DFT results

Crystal & Space group & Method & net magnetization [μ_B/atom] \\
\hline
CdMnAl$_{4}$Se$_{8}$ & P$\bar{4}$ & DFT (r2SCAN) & 0.00 \\